Calculated properties

formula	symmetry	system	theory	remark	net magnetization [Bohr magnetons per atom]
CuAsF5	C2/c, #15	sheet, 1L	r²SCAN+D3(BJ)	not the ground state	0.1
CoPd5Cu6Sn4	Fmmm	-	hybrid DFT (HSE06)	-	0.1
GdPdSb2	P4/nmm	-	optPBE-vdW	-	1.7
CrMnCoSi	F-43m, #216	(110) face, thickness t = 4.0 Å	DFT (r2SCAN)	-	2.2
Cu2Fe2Co2SnGe3	Pmm2, #25	-	DFT (PBEsol)	-	0.1
Fe4ZnGa	C2/m, #12	(100) face, thickness t = 7.0 Å	hybrid DFT (HSE06)	doubtful: the cells may differ in a second way, such as a distortion that only some of them made, so their differences needn't come from the stated change	1.9
Co6Al5Ge	Cmmm, #65	(010) face, thickness t = 6.0 Å	BEEF-vdW	-	0.0
VZn8	I4/mmm, #139	-	DFT (PBEsol)	-	0.1